Simulation summary

crystal & system & functional & remark & oxygen-17 quadrupolar coupling C_Q [MHz] \\
\hline
amorphous InGaZnO4 & O atom (bonded to 2 Ga and 1 Zn; 2.77 Å from the defect) at an O vacancy holding one H (charge -1; as H on metal; the missing O was bonded to 1 Ga and 2 Zn; nearest metals Zn at 1.9 Å, Ga at 2.0 Å, Zn at 2.1 Å, Ga at 2.6 Å and Zn at 2.9 Å) & HSE06 on r2SCAN geometries & such values missed their lab check; a learned potential made the glass; metals trap two of the electrons, and in HSE06 such forms are almost never as stable as charge +1; includes a lasting rearrangement of the glass & 5.36 \\